{"formula": "MoRu₂Ni", "sg": "No. 123", "xc": "SOGGA", "density of states within about 0.2 eV of the Fermi level [states/eV per atom]": 0.670, "mean Fermi velocity [10⁵ m/s]": 4.543}
{"formula": "K2CdSnBi2", "sg": "P3m1", "case": "on the lattice of K2PbSnBi2", "xc": "DFT (PBEsol)", "density of states within about 0.2 eV of the Fermi level [states/eV per atom]": 0.273}
{"formula": "Ti₂V₂Au", "sg": "No. 139", "xc": "DFT (PBEsol)", "density of states within about 0.2 eV of the Fermi level [states/eV per atom]": 1.021, "shear modulus (Hill average) [GPa]": 46.40, "Young's modulus (Hill average) [GPa]": 127.3, "elastic constant C11 [GPa]": 246.7, "elastic constant C12 [GPa]": 112.7, "elastic constant C13 [GPa]": 144.0}
{"formula": "Pt₂CoNi", "sg": "No. 12", "xc": "DFT-LDA", "density of states within about 0.2 eV of the Fermi level [states/eV per atom]": 1.228, "mean Fermi velocity [10⁵ m/s]": 2.952, "spin polarisation near the Fermi level [%]": -58.38, "largest spin moment on one atom [μB]": 1.880}
{"formula": "CuSn₂", "sg": "No. 225", "case": "fixed IrSn₂ cell", "xc": "MS2", "remark": "doubtful", "density of states within about 0.2 eV of the Fermi level [states/eV per atom]": 0.471, "mean Fermi velocity [10⁵ m/s]": 10.99}
{"formula": "Rh₂CdCu₃", "sg": "No. 65", "case": "fixed Rh₂CdZn₃ cell", "xc": "DFT-LDA", "density of states within about 0.2 eV of the Fermi level [states/eV per atom]": 1.057}
{"formula": "Pt₃Ni₂Au", "sg": "No. 123", "case": "at a pressure of 5 GPa", "xc": "HISS", "density of states within about 0.2 eV of the Fermi level [states/eV per atom]": 0.303, "spin polarisation near the Fermi level [%]": -22.29, "largest spin moment on one atom [μB]": 1.426}
{"formula": "Ta₂Ru", "sg": "No. 123", "xc": "r2SCAN meta-GGA", "density of states within about 0.2 eV of the Fermi level [states/eV per atom]": 0.763, "Drude plasma energy (mean over directions) [eV]": 3.933, "Drude plasma energy (in the basal plane) [eV]": 4.379, "Drude plasma energy (along c) [eV]": 2.838, "resistivity times mean free path, ρλ (mean over directions) [10⁻¹⁶ Ω m²]": 13.05, "resistivity times mean free path, ρλ (in the basal plane) [10⁻¹⁶ Ω m²]": 10.40}
{"formula": "La₂Pd₂GeAs", "sg": "No. 187", "case": "at a pressure of 2 GPa", "xc": "DFT (PBEsol)", "density of states within about 0.2 eV of the Fermi level [states/eV per atom]": 0.593}
{"formula": "NiAu₂CuSn₂", "sg": "No. 71", "case": "+1.5% uniaxial strain parallel to [001]", "xc": "HSE06 hybrid DFT", "density of states within about 0.2 eV of the Fermi level [states/eV per atom]": 0.309, "energy relative to the unstrained cell [meV/atom]": 1.316, "uniaxial stress, positive in tension [GPa]": 1.760}
{"formula": "ScPt₂Ga", "sg": "No. 139", "xc": "r2SCAN+SOC", "density of states within about 0.2 eV of the Fermi level [states/eV per atom]": 0.206, "mean Fermi velocity [10⁵ m/s]": 3.225}
{"formula": "VMoN₂", "sg": "No. 58", "case": "fixed NbMoN₂ cell", "xc": "HSE06 hybrid DFT", "density of states within about 0.2 eV of the Fermi level [states/eV per atom]": 0.429}